r²SCAN+rVV10//rev-vdW-DF2 run on the reaction MoOCl4* → MoCl4* + O* on Si-terminated tetragonal MoSi2(112) precovered with 19.4 Mo per nm², 1.24 nm² cell (remark: the same calculation in rev-vdW-DF2 missed its lab check on clean surfaces' barriers; the barrier may be far too high, as the path may not begin at the reactant's lowest pose) finished: energy of the transition state relative to the gas-phase reactant = -7.83 eV
RPBE run on TiN in No. 225, periodically ordered alloy containing 1 C_N per 8 N lattice sites, neutral Ti8N7C cell of symmetry Fm-3m, in tension along [100], other stresses relaxed (remark: not checked against measurements; earlier instabilities weren't tested; the pure host has one before its peak) finished: ideal tensile strength (first peak of the true stress) = 26.2 GPa, engineering tensile strain at the peak stress = 15 %
HSE06 run on A-type La2O3, yttrium at the lanthanum position next to zirconium at the lanthanum position (YLa–ZrLa), charge 0, spin 1/2, about Cs symmetry, nucleus: La with 7 O at 2.38 to 2.68 Å, 4.0 Å from the atom with the most spin, mean of 2 alike (remark: this charge is never the stable one) finished: net spin on the atom (in its Voronoi cell) = 0.005 electrons, net d spin on the atom (in its PAW sphere) = 0.003 electrons, net f spin on the atom (in its PAW sphere) = 0.001 electrons
HSE06 ΔSCF on r²SCAN geometries run on amorphous Ga-Zn oxide (Ga:Zn = 5:1), O atom (of a hydroxyl; neighbours Ga at 1.84 Å (which has 4 O), Ga at 1.95 Å (5 O); H at 0.977 Å; 0.98 Å from the defect) at interstitial H (charge +1; as a hydroxyl; nearest metals Ga at 2.4 Å, Ga at 2.4 Å, Ga at 2.8 Å, Zn at 2.9 Å and Ga at 3.0 Å) (remark: a learned potential made the glass; without the cell's charged background, about 0.2 eV higher per unit of positive charge) finished: core-level O 1s binding-energy shift (relative to its element's mean in the defect-free film) = 1.95 eV